With r2SCAN, we obtain for cubic Th3Ni3As4 in No. 220 (remark: −2.93 eV on another face) an adsorption energy E_ads of O at the r2SCAN level of -2.22 eV.